Calculations on a F substitutional on O complexed with a F substitutional on O in cubic scandia [Ia3̄, No. 206] (charge 0, atom: F with 4 Sc at 2.06 to 2.66 Å, 1 F at 2.35 Å and 2 O at 2.59 to 2.66 Å, part of the defect) with HSE06 ΔSCF on r2SCAN geometries (remark: such values missed their lab check, which had only other elements) yield a ΔE_B(F 1s) relative to F_O (q = +1) of -0.79 eV.